Compound	Space group	System	Functional	Remark	Result
B-substituted GaN in the layered hexagonal phase, kept flat, with B at 6.25% cation-site occupancy	-	no applied stress, one SQS realization with cell contents Ga45B3N48	r²SCAN+rVV10	-	V/N_cation 22.10 Å3; lattice constant ratio (c/a) 1.516
cubic Al	Fm-3m, no. 225	[011]-oriented step edge on the (100) face, unreconstructed, monatomic height	DFT (PBEsol)	the same calculation in r2SCAN+rVV10 missed its lab check; not converged with the slab's thickness or the k-mesh	formation energy per unit step length extrapolated to the non-interacting step limit from terrace widths between 4.3 and 15.6 Å 43.6 meV/Å
the reaction CHC* → C2* + H* on Co/Si-terminated CoSi(100) precovered with 13.7 Si per nm²	-	1.17 nm² cell	rev-vdW-DF2	this method missed its lab check on clean surfaces' barriers; the surface itself rearranges; the layer rearranges into a higher form than its reference, and a lower one may exist	reverse activation energy relative to the separately adsorbed products 1.32 eV
SiO2(101) (α-cristobalite, 4.9 single silanols/nm²)	-	gain peak (mostly the rock of CH3 bonded to C) in the infrared difference spectrum (after less before, reacting groups only, field normal to the surface, 20 cm-1 line width) of the step O-H* + Hf(NEtMe)4 → O-Hf(NEtMe)3* + HNEtMe, 1.6 nm² supercell	r²SCAN+rVV10	not checked against measurements; the product may have lower forms	infrared intensity per cell of a single line as high as the gain peak 220 km/mol
a free-standing (11-20) film of 8 cation layers cut from wurtzite (P63mc) AlN	-	bare	r²SCAN+rVV10	not checked against measurements; the k-mesh can miss a band edge	electron affinity from the bulk CBM, averaged over both surfaces 1.33 eV
(11-20) 180° domain wall in wurtzite LiI	-	armchair wall separating inversion domains	HSE06 on r²SCAN+rVV10 geometries	not checked against measurements	DW energy 24.7 mJ/m²; Peierls energy barrier for one-step translation of the whole domain wall 27.7 mJ/m²
vacuum-separated HfO2 (101) slab containing 8 cation planes and constructed from the non-centrosymmetric orthorhombic structure (space group Pca2_1)	-	1 N on O sites at the positive face and as many added H⁺ at the negative face per 36 Å² cell, polar c axis	r²SCAN+rVV10	not checked against measurements	layer-averaged bond length for cation layer 7 (layer 1 at the positive polar face) 2.123 angstrom; layer-averaged bond length for cation layer 8 (layer 1 at the positive polar face) 2.065 angstrom
H scission step AlH3(N(CH3)3)* → AlH2(N(CH3)3)* + H* on the Al/Ir termination of IrAl(110)	-	-	harmonic transition-state theory on rev-vdW-DF2	this method missed its lab check on barriers; it probably has a faster way to split	log10 of the forward rate coefficient in s⁻¹ at 200 °C 11.9; log10 of the forward rate coefficient in s⁻¹ at 300 °C 12.1; log10 of the forward rate coefficient in s⁻¹ at 400 °C 12.3; log10 of the reaction probability per gas-surface collision at 300 °C 0.0
initially unpassivated, dimerized diamond (100) in the symmetric (2×1) structure, after adsorbing 19.8 fluorine atoms per nm²	-	removal of one surface atom as CF3(g), surface unit cell of 1.01 nm²	r²SCAN+rVV10	not checked against measurements; a rebuilt layer, which a real surface needn't reach; an upper bound; r2SCAN+rVV10's magnetism here may be an artefact; this coverage is unstable against its neighbours, or a lower structure was missed	E_removal (easiest site found, any ligands from the surface) 1.13 eV
BBB* → B2* + B* step on ruthenium/silicon-terminated CsCl-type RuSi(110)	-	-	harmonic transition-state theory on rev-vdW-DF2	this method missed its lab check on barriers; the surface itself rearranges; the saddle has no imaginary mode on a rigid slab	log10 of the forward rate coefficient in s⁻¹ at 200 °C 0.3; log10 of the forward rate coefficient in s⁻¹ at 300 °C 2.6; log10 of the forward rate coefficient in s⁻¹ at 400 °C 4.2
(100) surface of rock salt (Fm-3m) MgO	-	with water at a chemical potential of -1.0 eV from a free molecule's energy at 0 K, lowest termination found	r²SCAN+rVV10	not checked against measurements	water coverage 14.3 H2O per nm²
amorphous oxide of In and Zn in the atomic ratio 1:5	-	O atom (bonded to 4 Zn; 3.04 Å from the defect) at interstitial H (charge -1; as a hydroxyl; nearest metals In at 2.3 Å, Zn at 2.4 Å, Zn at 2.5 Å, Zn at 2.5 Å and Zn at 2.6 Å)	r2SCAN meta-GGA	not checked against measurements; a learned potential made the glass; metals trap two of the electrons, and in HSE06 such forms are almost never as stable as charge +1; without the cell's charged background, about 0.2 eV higher per unit of positive charge; with the core hole its sign may differ	ΔEB(O 1s, initial state) with respect to the pristine-film O average 0.22 eV; O 1s BE shift (initial state only, same atom, defective minus pristine) -0.11 eV
interstitial H in amorphous Ga-Zn oxide (Ga:Zn = 1:5)	-	charge +1, as a hydroxyl whose O is bonded to Zn at 2.02 Å, Zn at 2.11 Å, Zn at 2.12 Å, with the next O 2.31 Å from H	r2SCAN meta-GGA	a learned potential made the glass; this method's wavenumbers just missed their lab check	O-H stretching frequency in the harmonic approximation 3700 cm⁻¹; d_O-H 0.968 angstrom; Bader charge of H 0.56 e
two-atom system of uncharged Si and Pt in free space	-	lowest state found, E(AB) − E(A) − E(B)	scalar-relativistic Hartree-Fock	not checked against measurements	interatomic potential at 0.25 Å 10169.7 eV; interatomic potential at 0.3 Å 6507.6 eV; interatomic potential at 0.35 Å 4375.8 eV; interatomic potential at 0.4 Å 3047.6 eV; interatomic potential at 0.45 Å 2165.9 eV; interatomic potential at 0.5 Å 1565.6 eV
a-InGaZnO4 (low density, 5.53 g/cc)	-	O atom (bonded to 1 In and 2 Ga; 3.13 Å from the defect) at an O vacancy (charge 0; the missing O was bonded to 3 In and 1 Ga; nearest metals In at 1.5 Å, Ga at 1.8 Å, In at 2.6 Å, In at 2.7 Å and Ga at 3.2 Å)	r2SCAN meta-GGA	not checked against measurements; a learned potential made the glass; includes a lasting rearrangement of the glass; with the core hole its sign may differ	ΔEB(O 1s, initial state) with respect to the pristine-film O average -0.29 eV; O 1s BE shift (initial state only, same atom, defective minus pristine) -0.07 eV
atomic I adsorbed on Si-terminated MnP-type RhSi(011) (axes b < a < c)	-	-	optB88-vdW//rev-vdW-DF2	the same calculation in rev-vdW-DF2 missed its lab check on binding energies	Gibbs adsorption energy within the harmonic approximation at 200 °C and 10 Pa -1.56 eV; Gibbs adsorption energy within the harmonic approximation at 300 °C and 10 Pa -1.35 eV; Gibbs adsorption energy within the harmonic approximation at 400 °C and 10 Pa -1.15 eV